DFT results

Task: estimate the r2SCAN+rVV10 result for Cs2SrCeSe4 (P2/m).
Answer: Bader volume averaged over Cs sites 39.0 Å^3, Bader volume averaged over Sr sites 19.6 Å^3, Bader volume averaged over Ce sites 20.2 Å^3 and Bader volume averaged over Se sites 40.2 Å^3

Q: What does r2SCAN+rVV10 give for C15H11NO2 (P2_1)?
A: The Bader volume averaged over C sites is 10.0 Å^3, the Bader volume averaged over H sites is 6.6 Å^3, the Bader volume averaged over O sites is 18.9 Å^3 and the Bader volume averaged over N sites is 10.9 Å^3.

Q: What does r2SCAN+rVV10 give for TiTa2S6 (C2/m)?
A: The Bader volume averaged over Ti sites is 8.8 Å^3, the Bader volume averaged over Ta sites is 12.0 Å^3 and the Bader volume averaged over S sites is 24.3 Å^3.

Q: What does r2SCAN+rVV10 give for Sc7BBr12 (R-3)?
A: The Bader volume averaged over Sc sites is 11.5 Å^3, the Bader volume averaged over B sites is 22.5 Å^3 and the Bader volume averaged over Br sites is 33.2 Å^3.

Q: What does r2SCAN give for CaNi2Al9 (I4_1/amd)?
A: The Bader volume averaged over Ca sites is 14.2 Å^3, the Bader volume averaged over Ni sites is 24.2 Å^3 and the Bader volume averaged over Al sites is 14.3 Å^3.

Q: What does r2SCAN give for ordered Cs0.5K0.5H2 (P1)?
A: The Bader volume averaged over Cs sites is 41.3 Å^3, the Bader volume averaged over K sites is 24.1 Å^3 and the Bader volume averaged over H sites is 15.3 Å^3.

Task: estimate the r2SCAN result for RhPt6Zn (P4/mmm).
Answer: Bader volume averaged over Rh sites 13.3 Å^3, Bader volume averaged over Pt sites 16.0 Å^3 and Bader volume averaged over Zn sites 9.8 Å^3

Q: What does r2SCAN give for HfNbMoZn (P4mm)?
A: The Bader volume averaged over Hf sites is 15.3 Å^3, the Bader volume averaged over Nb sites is 16.2 Å^3, the Bader volume averaged over Mo sites is 19.9 Å^3 and the Bader volume averaged over Zn sites is 17.5 Å^3.